Simulation summary

the reaction chd* → cyclo[CH2CHCHCHCHCH]* + H* on Ir(111) precovered with 1.9 hfac per nm², 1.61 nm² cell, chd: 1,3-cyclohexadiene, hfac: hexafluoroacetylacetonate by rev-vdW-DF2 (remark: this method missed its lab check on clean surfaces' barriers; the clean surface's cell may differ in width) → difference in gas-referenced transition-state energy between the covered and clean surfaces (covered − clean) 0.04 eV
reaction N2H4* → 2 NH2* on Ru(0001) precovered with 1.9 (MeCp) per nm², A = 1.59 nm² by optB88-vdW//rev-vdW-DF2 (remark: the same calculation in rev-vdW-DF2 missed its lab check on clean surfaces' barriers; the clean surface's cell may differ in width) → difference in gas-referenced transition-state energy between the covered and clean surfaces (covered − clean) 0.57 eV
reaction Rh(acac)(CO)2* → Rh(acac)(CO)* + CO* on Rh(211) precovered with 7.3 CO per nm², 1.78 nm² cell, acac: acetylacetonate by RPBE//rev-vdW-DF2 (remark: it binds differently on the clean surface) → difference in gas-referenced transition-state energy between the covered and clean surfaces (covered − clean) 3.19 eV
bond-breaking step CCO* → C2* + O* on oxygen-precovered molybdenum (321), 18.9 O nm⁻², A = 1.11 nm² by r2SCAN+rVV10//rev-vdW-DF2 (remark: the same calculation in rev-vdW-DF2 missed its lab check on clean surfaces' barriers; the layer has a lower arrangement that the search missed; the barrier may be too high, as the path starts above the reactants' lowest state; the surface itself rearranges; counts from the reactant's rearranged layer; the top may be too high, as its layer is in a higher form than the reactant's; may include a further rebuilding of the surface) → difference in gas-referenced transition-state energy between the covered and clean surfaces (covered − clean) 6.51 eV